orthorhombic Al2 As4 In3 P1 [Imm2, No. 44] | HSE06 | volume 26 Å³ per atom
tetragonal Cr8 Mo1 Nb2 V1 [P-4m2, No. 115] | MS-PBEl | computed band gap 0.0 eV